Computed values

When MgGa2SnN4 (Pmm2) is calculated with DFT (PBEsol), the shear modulus (Hill average) is 74.95 GPa, the Young's modulus (Hill average) is 192.8 GPa, the Poisson's ratio (Hill average) is 0.286, the longitudinal speed of sound in a polycrystal is 6.718 km/s and the transverse speed of sound in a polycrystal is 3.676 km/s.

We ran HISS on ordered Sn<sub>0.25</sub>Si<sub>0.75</sub> (Cm, no. 8) and found that its volume is 23.0 Å³/atom.